First-principles data

monoclinic HfO2 (P2_1/c), substitutional sulfur on the oxygen site neighboring substitutional tin on the hafnium site, charge +1, spin 1/2, on the O site with 3 Hf at a mean 2.08 Å, about C1 symmetry, nucleus: Hf with 6 O at 2.03 to 2.23 Å and 1 S at 2.82 Å, 2.82 Å from the atom with the most spin by hybrid DFT (HSE06) (remark: this charge is never the stable one; the isotropic part lacks core polarization) → ¹⁷⁷Hf A-tensor eigenvalue of smallest magnitude 2.90 MHz, ¹⁷⁷Hf principal hyperfine coupling constant (middle by magnitude) 3.17 MHz, ¹⁷⁷Hf principal hyperfine coupling constant (largest in magnitude) 15.4 MHz
HfZrO4 (Pc), substitutional aluminum on the zirconium site neighboring substitutional lanthanum on the hafnium site, polar orthorhombic phase, Hf and Zr in alternate (001) planes, charge -1, spin 1/2, about C1 symmetry, nucleus: Hf with 7 O at 2.05 to 2.27 Å, 2.11 Å from the atom with the most spin by hybrid DFT (HSE06) (remark: this charge is never the stable one; the isotropic part lacks core polarization) → ¹⁷⁷Hf A-tensor eigenvalue of smallest magnitude -22.8 MHz, ¹⁷⁷Hf principal hyperfine coupling constant (middle by magnitude) -23.7 MHz, ¹⁷⁷Hf principal hyperfine coupling constant (largest in magnitude) -24.6 MHz